Within r2SCAN, scheelite LaNbO4 (-0.8% biaxial strain in the (001) plane) is found to have a lowest optical phonon at the zone centre (negative if imaginary) of 81.54 cm⁻¹, a mean electronic relative permittivity of 4.338, a long-wavelength refractive index (mean over directions) of 2.083 and a birefringence (extraordinary less ordinary index) of -0.044. In the lab, unstrained LaNbO4 (C2/c) shows a refractive index of 2.105 (at 589 nm, middle principal value).